formula & symmetry & case & theory & result \\
\hline
In3Al2PSb4 & C2 & +1.5% biaxial strain in the (001) plane & HSE06 & CBM effective mass 0.06 m₀ \\
tetragonal Rb2SnTe4Zn & I-42m & -0.5% strain applied along the [001] axis & HSE06 & volume 36.2 Å³ per atom \\
orthorhombic CuPdPtSc & Pmmm & - & PET-OMat-S (machine-learned potential) & bulk elastic modulus 152 GPa \\
trigonal Hf2N3Na & P-3m1 & - & DD-PBE0 & computed minimum direct band gap 3.623 eV \\